Task: estimate the rev-vdW-DF2 result for an overlayer of SiH on Si-terminated CoSi2(111) (periodic surface cell of 1.12 square nanometres).
Answer: eΦ at an adsorbate coverage of 0.9 per nm² 4.94 eV, Bader net charge per adsorbed species (mean) at 0.9/nm² 0.26 e, eΦ at an adsorbate coverage of 2.7 per nm² 4.56 eV, Bader net charge per adsorbed species (mean) at 2.7/nm² 0.08 e, eΦ at an adsorbate coverage of 5.4 per nm² 4.50 eV and Bader net charge per adsorbed species (mean) at 5.4/nm² 0.06 e

Task: estimate the DFT-HSE06 result for C_O in ferroelectric orthorhombic HfO2 (charge +3, spin 1/2, on the O site with 4 Hf at a mean 2.18 Å, about C1 symmetry, nucleus: Hf with 6 O at 2.02 to 2.32 Å and 1 C at 2.25 Å, 2.25 Å from the atom with the most spin) (remark: the electron may be partly the host's own).
Answer: site spin magnetisation (Voronoi-cell integration) 0.074 electrons, PAW-sphere s spin population of the atom 0.002 electrons, l = 1 component of the spin population in the atom's PAW sphere 0.006 electrons and d-orbital spin population in the atom's PAW sphere 0.064 electrons

Q: What does r2SCAN+rVV10 give for vacancy-compensated Ga-doped Hf0.5Zr0.5O2 in the antipolar Pbca structure, 6.25% Ga on cation sites, 1.56% V_O on O sites (epitaxial constraint: polar phase (111), biaxial strain 0%, orientation of lowest energy for this phase, 1 SQS, Hf15Zr15Ga2O63) (remark: not checked against measurements)?
A: The calculated band gap E_g (counting any defect levels) is 4.11 eV.

Task: estimate the scalar-relativistic r2SCAN result for an isolated pair of neutral Mg and P atoms (lowest electronic state found, the interaction energy over the bare nuclei's repulsion) (remark: not checked against measurements).
Answer: screening function at an interatomic distance of 0.9 Å 0.0243, screening function at an interatomic distance of 1 Å 0.0184, screening function at an interatomic distance of 1.1 Å 0.0142, screening function at an interatomic distance of 1.2 Å 0.0111, screening function at an interatomic distance of 1.3 Å 0.00864 and screening function at an interatomic distance of 1.4 Å 0.00664

Task: estimate the r2SCAN+rVV10 result for the reaction AlMe3 → C3H8Al* + H* (by C-H scission, with the H going to the surface's N; AlMe3 = trimethylaluminium) on pristine TiN(100) (1.16 nm² periodic slab model) (remark: the product is barely a minimum).
Answer: final-state (FS) bond length of the new H–N bond 1.08 Å

Task: estimate the HSE06 on r2SCAN geometries result for an O atom (bonded to 1 In and 3 Zn at 1.95 to 2.39 Å) in amorphous In-Ga-Zn-O (In:Ga:Zn = 3:1:2) (quenched, defect-free, sample ID 1) (remark: such values missed their lab check; a learned potential made the glass; the sign means little, as η is near 1).
Answer: ¹⁷O NMR quadrupolar coupling parameter C_Q 3.14 MHz

Q: What does PBEsol ΔSCF on r2SCAN+rVV10 geometries give for a Cl atom (bonded to Cl, and to Ir of the surface) of intact adsorbed Cl2 on (2×2) phase of fcc-site O on Ir(111) at 1/4 ML coverage (θ = 0.98 nm⁻²) (remark: at best metastable, as a reacted form is lower)?
A: The binding energy E_b of the chlorine 2p3/2 level with respect to the Fermi energy after calibration to one experimental line is 198.42 eV.

Task: estimate the DFT-r2SCAN result for an In atom (bonded to 6 O; to 5 O without the defect; 2.23 Å from the defect) at an O vacancy (charge +2; the missing O was bonded to 2 In and 2 Zn; nearest metals Zn at 1.9 Å, In at 2.2 Å, In at 2.3 Å, Zn at 2.6 Å and Ga at 3.2 Å) in amorphous In-Ga-Zn-O (In:Ga:Zn = 5:1:6) (remark: not checked against measurements; a learned potential made the glass; without the cell's charged background, about 0.2 eV higher per unit of positive charge; with the core hole its sign may differ).
Answer: ΔE_B(In 1s, initial state) with respect to the pristine-film In average 0.14 eV and initial-state In 1s core-level binding energy shift relative to the same atom in the defect-free structure 0.30 eV

Task: estimate the r2SCAN+rVV10 result for Ca/Ti co-doped zinc-blende GaN (4.17% Ca and 4.17% Ti, as fractions of cation sites) (fully relaxed, single Ga44Ca2Ti2N48 SQS).
Answer: average AIM (Bader) charge of Ga 1.65 e, average AIM (Bader) charge of Ti 2.03 e, average AIM (Bader) charge of Ca 1.42 e and average AIM (Bader) charge of N -1.65 e

Q: What does LDA on r2SCAN+rVV10 geometries give for a free-standing (011) film of 8 cation layers cut from polar orthorhombic (Pca21) ZrO2 (polar axis c, at -3% biaxial strain, with 1 × (OH⁻ added on the positive face and H⁺ added on the negative face) per 36 Å² cell) (remark: not checked against measurements; it may have no barrier to the lower form; rough, as the bare film leaves this phase; only metastable)?
A: The formation energy per pair of surface charges from the clean film and H2O (negative when energetically favoured) is -0.612 eV.

Task: estimate the rev-vdW-DF2 result for an adlayer of MeCp on Hf/N-terminated HfN(100) (periodic surface cell of 1.03 square nanometres) (remark: not checked against measurements; the program warned about an electronic state).
Answer: mean formation energy per adsorbate at 2.9 per nm², against CH4(g) and H2(g) 4.84 eV and mean formation energy per adsorbate at 3.9 per nm², against CH4(g) and H2(g) 5.08 eV

Q: What does DFT-HSE06 give for P on Ge's site next to a vacancy of Si in zinc-blende SiGe [F-43m] (an ordered alloy, charge -2, spin 1/2, about Cs symmetry)?
A: The total net spin on germanium atoms is 0.62 electrons, the total net spin on phosphorus atoms is 0.01 electrons and the total net spin on silicon atoms is 0.38 electrons.